FeNbSe4 (P2/m), at 2 GPa / GGA-PBEsol / net magnetization: 0.0 Bohr magnetons per atom
V2S3Se (P-6m2) / PBE+D3(BJ) / net magnetization: 0.3 Bohr magnetons per atom
KEuAg2As2 (P-3m1) / r²SCAN / net magnetization: 1.1 Bohr magnetons per atom
Mn2PdZn (P4/mmm), +1% biaxial strain in the (001) plane / vdW-DF-C09 / net magnetization: 0.0 Bohr magnetons per atom
Ba2CrVS6 (P-3m1) / GGA-PBEsol / net magnetization: 0.3 Bohr magnetons per atom
CdFeMn4O8 (F-43m) / PBE+U / net magnetization: 0.9 Bohr magnetons per atom
La2FeTiO6 (P4/mmm) / AM05 / net magnetization: 0.3 Bohr magnetons per atom
NiAgIn (P6_3/mmc), on the lattice of NiCuIn / GGA-PBE / net magnetization: 0.0 Bohr magnetons per atom